First-principles data

compound; space group; case; method; remark; result
AlN; P63mc; cleavage on the (0001) plane, wurtzite structure, with a stepped cut in a cell of 6.21 × 6.21 Å at 60°; PBEsol on rescaled r2SCAN geometries; "not checked against measurements; may depend on the slab's thickness"; relaxed work of separation (both faces together, for the lowest structure found in r2SCAN) 5.73 J/m²
the reaction Rh(CH2CHCHCH2)(Cp)* → Rh(CH2CHCCH2)(Cp)* + H* on Rh(111) precovered with 1.9 (Cp) per nm²; -; 1.57 nm² cell; r2SCAN+rVV10//rev-vdW-DF2; "the same calculation in rev-vdW-DF2 missed its lab check on clean surfaces' barriers; an adsorbate's ring lies on the surface, and has nearly left its metal; an adsorbed state may be short-lived; DFT didn't follow the whole path; the slab's lower magnetic state isn't used"; activation barrier from the adsorbed reactant 0.59 eV
amorphous In-Zn oxide (In:Zn = 2:1); -; "O atom (bonded to 1 In and 3 Zn; to 2 In and 2 Zn without the defect; 2.52 Å from the defect) at an O vacancy (charge +2; the missing O was bonded to 2 In and 2 Zn; nearest metals Zn at 2.0 Å, In at 2.2 Å, Zn at 2.3 Å, In at 2.4 Å and In at 3.6 Å)"; LAK on r2SCAN geometries; "such values missed their lab check; a learned potential made the glass; includes a lasting rearrangement of the glass; the sign means little, as η is near 1"; quadrupole coupling C_Q of ¹⁷O -3.31 MHz
hydroxylated α-Al₂O₃(1-102) substrate with 4.1 × 10¹⁴ terminal and 4.1 × 10¹⁴ bridging OH groups per cm²; -; C atom (bonded to 3 H and C) of intact adsorbed EtSH, adsorption density 0.82 nm⁻²; r2SCAN ΔSCF on r2SCAN+rVV10 geometries; "its lab check passed, but had no case like this; at best metastable, as a reacted form is lower"; core-level C 1s binding energy (from the vacuum level of the adsorbate-free surface, calibrated to one measured line) 290.15 eV
non-crystalline In–Ga–Zn oxide with [In]:[Ga]:[Zn] = 5:1:6; -; O atom (bonded to 3 In and 1 Zn at 2.01 to 2.36 Å), quenched, defect-free, sample ID 7; LAK on r2SCAN geometries; "such values missed their lab check; a learned potential made the glass"; quadrupole coupling C_Q of ¹⁷O -1.55 MHz
amorphous In-Ga-Zn oxide (In:Ga:Zn = 3:2:1); -; O atom (bonded to 2 In and 2 Ga at 1.86 to 2.18 Å), defect-free, quenched sample 5; LAK on r2SCAN geometries; "such values missed their lab check; a learned potential made the glass"; quadrupole coupling C_Q of ¹⁷O -1.88 MHz
C dangling bond (backed by three C, a C on a Si site of the top layer) with added O near the interface of SiO2 on the polar faces of 4H-SiC (model 4); -; at a depth of 1.1 Å in 4H-SiC, measured from interface 1 between its Si face (0001) and SiO₂; HSE06; "one site in one model; the site was built around H, so may be tight; a lower structure may be missing; the defect moves or rebonds away from this site; its depth differs with its charge; not checked against measurements"; "binding energy (positive if bound) relative to a free O atom (charge -1 before and after) 5.91 eV; binding energy (positive if bound) relative to a free O atom (Fermi level at the CBM of 4H-SiC) 5.69 eV"
amorphous InGaZnO4 (cooled at 3 K/ps); -; "O atom (neighbours Ga at 1.88 Å (which has 4 O), Ga at 2.00 Å (5 O), In at 2.18 Å (5 O), In at 2.28 Å (5 O); 2.24 Å from the defect) at an O vacancy (charge 0; the missing O was bonded to 3 In; nearest metals In at 1.7 Å, In at 2.1 Å, In at 2.4 Å, Ga at 2.9 Å and Ga at 3.5 Å), 1 eV broadening, energy scale calibrated to ZnO's measured peak"; r2SCAN with a full core hole; "not checked against measurements; a learned potential made the glass"; "peak cross-section of the O K-edge absorption (1st of 4 peaks) 1.13 Mb; peak cross-section of the O K-edge absorption (2nd of 4 peaks) 0.86 Mb; peak cross-section of the O K-edge absorption (3rd of 4 peaks) 0.90 Mb; peak cross-section of the O K-edge absorption (4th of 4 peaks) 0.45 Mb"
reaction of the HF₂⁻ anion with InF₂(H₂O)–OIn(OH)₂(H₂O) (model compound for In₂O₃) that cleaves the In–O linkage in water; -; with 3 extra explicit water molecules and 1 M etchant, route where the new group first attaches to the metal; ωB97M-V/C-PCM//B3LYP-D4; "this method missed its lab check; in ωB97M-V/SMD it lies below a neighboring minimum, so is no barrier from that side; includes the metal's uptake of water; the metal may hold too few waters; forms with a further bridge, which can be much lower, were left out"; Gibbs energy of the third transition state relative to the separated reactants (2 H transfers, 25 °C) -98.1 kJ/mol
ordered Hf₀.₅Zr₀.₅O₂; P-1, triclinic; interstitial titanium atom (Tiᵢ), ordered alloy; r2SCAN with HSE06 band edges; "a lower state may be missing; less sure for a partly filled d or f shell; a charge may not be stable; the host's gap may be too narrow"; "transition level above valence band (+1/0) 4.58 eV; transition level below conduction band (+1/0) 0.79 eV; transition level above valence band (0/-1) 4.70 eV; transition level below conduction band (0/-1) 0.68 eV"
(111)-oriented bixbyite In₂O₃ with a bare surface; -; "surface In atom (bonded to 5 O, and to F of the adsorbate; 0.8 Å below the adsorbate-free surface's top heavy atom; one of 2 alike) beside reacted HF (split into F (on In) and H (on O)), adsorption density 0.56 nm⁻²"; HSE06 ΔSCF on r2SCAN+rVV10 geometries; "its lab check passed, but had no case like this; other products may be lower"; core-level In 3d5/2 binding-energy shift (relative to the substrate's own line) 0.22 eV
Si vacancy with added 2 H near the interface of pseudomorphic Si0.5Ge0.5 on Si(001); -; Si side of interface 1, d = 3.4 Å; HSE06; one site in one model; "net spin moment (charge state -1) 1 μB; largest Hirshfeld spin of one atom, on Si (charge state -1) 0.23 μB"
hydroxylated m-HfO₂(-111) slab carrying 2.3 terminal OH and 2.3 bridging OH groups per square nanometre; -; reaction O-H* + BBr3 → O-BBr2* + HBr (first ligand exchange), periodic cell with a 1.31 nm² cross section; rev-vdW-DF2//r2SCAN+rVV10; not checked against measurements; "reaction energy (from the separated reactants to the separated products) -0.89 eV; reaction energy (from the separated reactants to the separated products, at the best site found) -2.23 eV"
cubic boron arsenide; -; carbon on the arsenic site paired with carbon on the arsenic site (CAs–CAs), charge 0, Cs symmetry, local vibrational mode: the 11th highest of 12 found about its light atoms, in a phonon gap; r2SCAN; "its lab check passed, but had no case like this; the structure may be metastable in r2SCAN; a nearby empty level may soften the modes too much; further local modes may be missing"; isotope shift of the harmonic wavenumber (¹³C in place of ¹²C at both of the defect's C) -5.4 cm-1
amorphous Ga-Zn oxide (Ga:Zn = 1:1); -; "Ga atom (neighbours O at 1.85, 1.88, 1.92 and 2.19 Å; H at 1.61 Å; nearest metal Ga at 2.86 Å; 1.61 Å from the defect) at an O vacancy holding two H (charge 0; as two H on metals; the missing O was bonded to 2 Ga and 1 Zn; nearest metals Ga at 1.8 Å, Ga at 1.9 Å, Zn at 2.4 Å, Zn at 2.6 Å and Ga at 3.4 Å)"; HSE06 on r2SCAN geometries; "such values missed their lab check; a learned potential made the glass; includes a lasting rearrangement of the glass"; "quadrupole coupling C_Q of ⁷¹Ga -17.6 MHz; field-gradient asymmetry η 0.40"
α-quartz SiO2; P3221; Cd on Si's site, charge +1, spin 3/2, about C1 symmetry, nucleus: Si with 4 O at 1.59 to 1.67 Å, 4.01 Å from the atom with the most spin; DD-PBE0 on HSE06 geometries; "a lower, rearranged state exists; the isotropic part lacks core polarization"; "isotropic ²⁹Si hyperfine coupling a 13.0 MHz; axial ²⁹Si hyperfine coupling b (A∥ = a + 2b) -0.33 MHz"
surface decomposition of Ru(C₆H₆)(1,3-cyclohexadiene)* to Ru(cyclo[CCHCHCHCHCH])(1,3-cyclohexadiene)* + H* on Ru(0001) bearing 2.5 CN per nm²; -; 1.59 nm² cell, chd: 1,3-cyclohexadiene; harmonic transition-state theory on optB88-vdW//rev-vdW-DF2; "the same calculation in rev-vdW-DF2 missed its lab check on clean surfaces' barriers; an adsorbate's ring lies on the surface, and has nearly left its metal"; log10 of the backward rate constant in s⁻¹ (300 °C, per site at unit coverages) -16.1
ordered Mg₀.₂₅Zn₀.₇₅Se; P-43m, cubic; aluminum on the zinc site (AlZn), ordered alloy; HSE06; -; "distance from the Al atom to its nearest neighbour, Se (charge +1) 2.41 Å; displacement of the Al atom from the lattice site (charge +1) 0.01 Å"
TaN/o-Hf₀.₅Zr₀.₅O₂/TaN stack in short circuit ((001)-oriented Pca2_1 film, Ta-terminated (111) electrodes); -; 8-cation-layer single-domain film, chemically ordered alloy, rock-salt TaN electrodes strained to match it, abrupt interfaces, polarization relative to cubic fluorite, O-enriched top interface (1/2 atom added per outermost cation), polarized toward the bottom electrode; TASK on r2SCAN+rVV10 geometries; "not checked against measurements; an electrode reconstructed; an electrode reconstructed in the reference capacitor"; shift of the top interface's electron barrier from the stoichiometric interface's -0.32 eV
(Sc, V)-codoped t-Hf₀.₅Zr₀.₅O₂ (P42/nmc) with dopants on 9.38% and 9.38% of cation sites, respectively; -; zero pressure, one Hf₁₃Zr₁₃Sc₃V₃O₆₄ SQS; PBEsol; "the same calculation in r2SCAN+rVV10 missed its lab check; the tetragonal cell is distorted, and is tetragonal only on average"; "mean static permittivity (at fixed strain) 41.7; lowest principal static permittivity (at fixed strain) 22.6; middle principal static permittivity (at fixed strain) 46.4; highest principal static permittivity (at fixed strain) 56.1"
RuAl (ruthenium aluminide); Pm-3m, cubic; Pt randomly substituted for Ru, Ru-site fraction 6%, overall site fraction 2.8/100; PBEsol; -; "typical distance from Pt to the nearest Pt 4.67 Å; typical distance from Pt to the nearest Ru 2.95 Å; typical distance from Pt to the nearest Al 2.61 Å; typical distance from Ru to the nearest Ru 2.97 Å; typical distance from Ru to the nearest Al 2.56 Å; typical distance from Al to the nearest Al 2.94 Å"
orthorhombic antipolar HfO₂ (space group No. 61, Pbca) containing magnesium on 3.12% of its cation sites and charge-balancing oxygen vacancies on 1.56% of its O sites; -; Hf₃₁MgO₆₃ SQS supercell, one configuration, matched to the polar phase's (001) plane at +2% biaxial strain, own lowest-energy orientation; PBEsol; not checked against measurements; "shortest edge of the pseudocubic cell 4.919 Å; middle edge of the pseudocubic cell 5.116 Å; longest edge of the pseudocubic cell 5.325 Å"
amorphous indium-zinc oxide (5:1 In:Zn); -; "In atom (bonded to 6 O; 3.49 Å from the defect) at an O vacancy (charge 0; the missing O was bonded to 3 In and 1 Zn; nearest metals In at 2.0 Å, In at 2.2 Å, In at 2.5 Å, Zn at 3.3 Å and In at 3.5 Å)"; r2SCAN; "not checked against measurements; a learned potential made the glass; it may ionize in a larger cell; with the core hole its sign may differ"; "initial-state In 1s binding-energy shift (relative to its element's mean in the defect-free film) 0.20 eV; initial-state In 1s binding-energy shift (relative to the same atom without the defect) 0.03 eV"
an O vacancy near the interface of SiO2 on Si0.5Ge0.5(001) strained to Si; -; 5.7 Å into the amorphous SiO2 from interface 1, total charge +1, reaction: Si-H-Si → Si-Si + H on a nearby anion; HSE06; "one path at one site in one model; the products have a lower arrangement; not checked against measurements"; "reverse barrier 1.52 eV; reaction energy (final less initial state) 0.94 eV"
unpassivated clean InAs(110) surface; -; "reaction Ga(C2H5)3(g) → Ga(C2H5)2* + C2H5* (dissociative adsorption; Ga(C2H5)2 goes to the As atom and C2H5 to the In atom) at two bonded surface atoms (bare In and bare As), 1.57 nm² slab cell"; transition-state theory on rev-vdW-DF2//r2SCAN+rVV10; "r2SCAN+rVV10 missed its lab check on barriers; a higher saddle may lie on the way; a lower path may exist"; "log10 of the rate constant of crossing the barrier in s⁻¹ (from the adsorbed state, 400 °C) 8.0; log10 of the rate constant of crossing the barrier in s⁻¹ (from the adsorbed state, 550 °C) 8.7; log10 of the rate constant of crossing the barrier in s⁻¹ (from the adsorbed state, 700 °C) 9.2"
the reaction N2H4* → 2 NH2* on Ir(111) precovered with 7.8 CO per nm²; -; 1.03 nm² cell; rev-vdW-DF2; "this method missed its lab check on clean surfaces' barriers; the layer rearranges into a higher form than its reference, and a lower one may exist; the saddle is mainly another motion than the bond's breaking"; "activation barrier from the adsorbed reactant 0.72 eV; reverse activation barrier from the separately adsorbed products 1.41 eV; energy of the transition state less that on the clean surface, both relative to the gas 0.72 eV"
IrO2; P42/mnm; Ar migration by the interstitial mechanism; RPBE on rescaled r2SCAN geometries; "not checked against measurements; the small cell strains the saddle, raising its energy"; "migration barrier for diffusion in three dimensions (without zero-point energy) 2.13 eV; migration barrier for diffusion in three dimensions (with zero-point energy from r2SCAN) 2.11 eV"
a-SiOC (9 at.% C, H-free, Si₄₂C₁₀O₆₄ supercell); -; reaction Si-O + CH3OH → Si-OCH3 + H-O of one molecule with one Si-O bond, attack at Si bearing 3 O and 1 C, leaving O attached to 2 Si with a bond angle of 125°, at one 1.68 Å bond selected for a low-energy product; r2SCAN+rVV10; "not checked against measurements; the glass is a bond-switching model"; energy of the molecule beside the bond before it reacts (relative to the free gas and the empty glass) -0.65 eV
amorphous indium-zinc oxide (1:3 In:Zn); -; O atom (neighbours Zn at 1.89 Å (which has 4 O), In at 2.06 Å (4 O), In at 2.30 Å (6 O), Zn at 2.43 Å (5 O)), no defects, quench #7, broadening = 1 eV, energy calibrated to expt. ZnO peak; r2SCAN with a full core hole; "not checked against measurements; a learned potential made the glass"; "peak cross-section of the O K-edge absorption (1st of 4 peaks) 0.95 Mb; peak cross-section of the O K-edge absorption (2nd of 4 peaks) 0.67 Mb; peak cross-section of the O K-edge absorption (3rd of 4 peaks) 0.44 Mb; peak cross-section of the O K-edge absorption (4th of 4 peaks) 0.40 Mb"
amorphous Ga-Zn oxide (Ga:Zn = 2:1); -; "O atom (bonded to 2 Ga and 2 Zn; 2.98 Å from the defect) at an O vacancy holding one H (charge -1; as H on metal; the missing O was bonded to 3 Ga; nearest metals Ga at 1.2 Å, Ga at 1.8 Å, Ga at 2.8 Å, Ga at 2.9 Å and Zn at 3.5 Å)"; r2SCAN; "not checked against measurements; a learned potential made the glass; metals trap two of the electrons; without the cell's charged background, about 0.2 eV higher per unit of positive charge; with the core hole its sign may differ"; "initial-state O 1s binding-energy shift (relative to its element's mean in the defect-free film) -0.19 eV; initial-state O 1s binding-energy shift (relative to the same atom without the defect) -0.31 eV"
zinc-blende gallium(III) arsenide; -; gallium-on-arsenic antisite paired with oxygen on the arsenic site (GaAs–OAs), charge 0, spin 1/2, about C1 symmetry, nucleus: Ga with 3 As at 2.46 to 2.50 Å and 1 Ga at 2.49 Å, 2.49 Å from the atom with the most spin; DD-PBE0 on HSE06 geometries; the isotropic part lacks core polarization; "isotropic ⁶⁹Ga hyperfine coupling a 263 MHz; axial ⁶⁹Ga hyperfine coupling b (A∥ = a + 2b) 22.2 MHz"
the gas-phase ligand exchange InCl3 + Ga(CH3)3 → In(CH3)Cl2 + Ga(CH3)2Cl; -; -; PBE0-D3(BJ)//ωB97X-D3(BJ); not checked against measurements; reaction enthalpy at 298 K -51.5 kJ/mol